DFT results

compound  symmetry  case  method  result
rhombohedral BiAlO3  R3c  -  RPBE  hole mass (harmonic mean over directions) 1.619 m_e
ordered Ta0.5Nb0.5C  Pmc21, #26  constrained to the TaNbN2 lattice  PBE  mean distance to the nearest neighbour 2.036 Å; mean distance from the C site to its 4 nearest neighbours 2.041 Å